Simulation summary

crystal; system; functional; remark; result
MgCu₂/GaAs (001); -; DFT-r2SCAN; -; interfacial energy 0.45 J/m2
Ga on the shared Ge/Si sublattice at the interface of CoSi₂(001) with Si₀.₅Ge₀.₅(001); 1.62×10¹⁴/cm²; DFT-r2SCAN; "another sort of site lies lower; the contact is strongly strained; an idealized interface; this method failed its lab check"; "dopant energy at the interface relative to that in bulk Si₀.₅Ge₀.₅ -0.45 eV; dopant energy at the interface relative to that in bulk CoSi₂ -0.60 eV; ΔE for solute transfer (bulk Si₀.₅Ge₀.₅ → bulk CoSi₂) 0.14 eV"
largely disordered BeNb gate electrode on HfO₂, with 4.5 interfacial O atoms per nm²; -; DFT-r2SCAN; a learned potential made the glass; workfunction of the detached gate metal 4.310 eV
P63/mmc YSF(0001) on P42/mmc PtS(100); -; r2SCAN+rVV10 with HSE06 band edges; -; "valence band offset of YSF with respect to PtS -0.26 eV; conduction band offset of YSF with respect to PtS 1.71 eV"
As-for-Si substitution at the graded interface of SiO₂ with (110)-oriented Si; 1.59×10¹⁴/cm²; DFT-r2SCAN; "another sort of site lies lower; a nearly equal site gives another shift; energies inside the oxide are probably several eV too high; an idealized interface; this method failed its lab check"; energy for Si-site substitution in the SiO₂ interior with respect to the main interfacial site 6.37 eV
Pbam Ru5Si3(110) on Pm-3m HfIr3(110); -; r2SCAN+rVV10; -; "work of separation W_sep 5.66 J/m2; shortest interatomic distance across the interface 2.24 angstrom; contact potential -0.03 eV"
cubic CuBr (110)/zinc-blende BeTe (110) interface; -; DFT-HSE06; not checked against measurements; "valence band offset of CuBr with respect to BeTe -0.68 eV; conduction band offset of CuBr with respect to BeTe -0.88 eV"
B₀.₆Ti₀.₄O₁.₇–GaAs interface; -; DFT-r2SCAN; "a learned potential made the glass; this method failed its lab check"; "mass density of the insulator 2.313 g cm⁻³; optical dielectric constant of the insulator 2.945"
tetragonal Zr₉S₂ (001)/hexagonal CdS (112̄0) interface; -; r2SCAN+rVV10 with HSE06 band edges; this method failed a lab check: a barrier's change between two metals on one substrate; "n-type Schottky barrier -0.05 eV; p-type Schottky barrier 2.24 eV"
crystalline Pt gate electrode on ZrO₂, with 2 interfacial O atoms per nm²; -; DFT-r2SCAN; a learned potential made the glass; "workfunction of the detached gate metal 6.311 eV; ideal work of separation with unrelaxed surfaces 1.872 J/m2"
P-4m2 Ga2AsP(100) [zincblende (110)] on F-43m AlP(110); -; r2SCAN+rVV10; -; "ideal work of separation 2.22 J/m2; shortest interatomic distance across the interface 2.35 angstrom; interface dipole barrier 0.12 eV"
Ti₂Ga₃/AlGaSb₂ (110); -; r2SCAN with HSE06 band edges; this method failed its lab check; "n-type Schottky barrier 0.48 eV; p-type Schottky barrier 0.37 eV"
Bi (0001) deposited on ZnF₂ (110) (rutile type); -; r2SCAN+rVV10; this method failed a lab check: a work of adhesion's change between two substrates; "work of separation W_sep 0.34 J/m2; work of adhesion W_ad (at most 2γ_metal) 0.34 J/m2; Young–Dupré contact angle 85 °"
amorphous Hf0.8Ti0.2O2 on 4H-SiC; -; DFT-r2SCAN; a learned potential made the glass; "mass density of the insulator 7.805 g cm⁻³; optical dielectric constant of the insulator 4.188"
junction between GaSb and In₀.₉₃₇₅Ga₀.₀₆₂₅As₀.₈₁₂₅Sb₀.₁₈₇₅, strained to GaSb (001); -; HSE06 + SOC; -; "conduction band offset of In₀.₉₃₇₅Ga₀.₀₆₂₅As₀.₈₁₂₅Sb₀.₁₈₇₅ with respect to GaSb -0.829 eV; valence band offset of GaSb with respect to In₀.₉₃₇₅Ga₀.₀₆₂₅As₀.₈₁₂₅Sb₀.₁₈₇₅ 0.387 eV; calculated bandgap of GaSb 0.589 eV; calculated bandgap of In₀.₉₃₇₅Ga₀.₀₆₂₅As₀.₈₁₂₅Sb₀.₁₈₇₅ 0.147 eV"
Os (0001) contact to ML TiS₃; -; r2SCAN+rVV10 with HSE06 band edges; "the sheet didn't stay whole; this method failed a lab check: a barrier's change between two contacts, against spectra"; "n-type Schottky barrier 0.076 eV; p-type Schottky barrier 1.039 eV"
chalcopyrite AgInTe₂ (001)/trirutile MgSb₂O₆ (100) interface; -; r2SCAN+rVV10 with HSE06 band edges; -; "valence band offset of AgInTe₂ with respect to MgSb₂O₆ 2.99 eV; conduction band offset of AgInTe₂ with respect to MgSb₂O₆ 0.51 eV"
Pt (111) deposited on BeO (101̄0) (wurtzite type); -; r2SCAN+rVV10; this method failed a lab check: a work of adhesion's change between two substrates; "work of separation W_sep 0.87 J/m2; work of adhesion W_ad (at most 2γ_metal) 0.87 J/m2; Young–Dupré contact angle 126 °"
crystalline HfTa gate electrode on Al₂O₃, with 2 interfacial O atoms per nm²; -; DFT-r2SCAN; a learned potential made the glass; "workfunction of the detached gate metal 4.098 eV; ideal work of separation with unrelaxed surfaces 2.641 J/m2"
VNi₂Ga/AlN (0001̄); -; DFT-r2SCAN; -; interfacial energy 2.16 J/m2
Sn/ZnO (0001̄); -; DFT-r2SCAN; -; interfacial energy 0.70 J/m2
F-43m GaP(110) on I-42d ZnSnP2(110); -; r2SCAN+rVV10; not checked against measurements; "valence band offset of GaP with respect to ZnSnP₂ -0.20 eV; conduction band offset of GaP with respect to ZnSnP₂ 0.29 eV"
substitutional S on the Si site at the GaP/Si(001) interface; 0.84×10¹⁴/cm²; DFT-r2SCAN; -; interface segregation energy E_seg with respect to bulk Si -0.30 eV
orthorhombic IrGe (001)/ferroelectric orthorhombic HfO₂ (100); -; r2SCAN+rVV10; -; "shortest interatomic distance across the interface 1.89 angstrom; potential step due to the interface dipole 0.13 eV"